Simulation summary

- [CuBr2(H2O)3] species in an aqueous medium, square pyramidal, doublet: B3LYP-D4/C-PCM with no outer waters bond length from Cu to Br 2.457 Å, shortest bond length from Cu to water 2.037 Å, longest bond length from Cu to water 2.314 Å